Computed values

| Compound | Symmetry | Case | Functional | Result | expt. |
|---|---|---|---|---|---|
| rock-salt lanthanum monosulfide | Fm-3m | - | MS2 | stiffness matrix element C33 210 GPa; stiffness matrix element C44 22.6 GPa; stiffness matrix element C66 22.6 GPa | - |
| A-lanthanum(III) oxide | - | - | r2SCAN+D4 | polycrystalline shear modulus G 44.1 GPa; isotropic Young's modulus 118 GPa; polycrystalline Poisson's ratio ν 0.341; stiffness matrix element C11 216 GPa; stiffness matrix element C12 130 GPa; stiffness matrix element C13 86.8 GPa | - |
| monoclinic samarium orthophosphate | - | - | r2SCAN0 | static εr 10.3 | static permittivity 11.1 (ceramic, at microwave frequency) |
| Pb2Nb2O3(SeO3)4 | C2/c | on the r2SCAN structure | r2SCANh | calculated band-gap energy 3.75 eV | Pb2Nb2O3(SeO3)4 (monoclinic): band gap 3.15 eV |